Simulation summary

lone Sb ad-atom on Al(110); r²SCAN+rVV10; distance to the nearest Al atom (at the easiest hop's saddle): 2.58 Å; height above the clean surface's outermost atom (at the easiest hop's saddle): 2.02 Å; Bader charge (at the easiest hop's saddle): -1.18 e; magnitude of its Hirshfeld spin moment (at the easiest hop's saddle): 0.00 μB